When hexagonal Cu3Si in P63/mmc is calculated with DFT (PBEsol), the net magnetic moment is 0.00 μB per atom.
We ran r2SCAN meta-GGA on monoclinic Zr8C3N2 in C2/m and found that its net magnetic moment is 0.00 μB per atom.
When tetragonal SrTi3N in P4/mmm is calculated with r2SCAN meta-GGA, the net magnetic moment is 0.00 μB per atom.
When tetragonal Sr5B4TeO14 in P4/mnc is calculated with HSE06 hybrid DFT, the net magnetic moment is 0.00 μB per atom.
When orthorhombic PdGa6 in Cmcm is calculated with r2SCAN meta-GGA, the net magnetic moment is 0.00 μB per atom.
When hexagonal LaNi2Rh3 in P6/mmm is calculated with r2SCAN meta-GGA, the net magnetic moment is 0.00 μB per atom.
When monoclinic CaGe3S4 in Pm is calculated with r2SCAN+rVV10, the net magnetic moment is 0.00 μB per atom.
We ran r2SCAN meta-GGA on orthorhombic MgPd4Cu in Cmmm and found that its net magnetic moment is 0.00 μB per atom.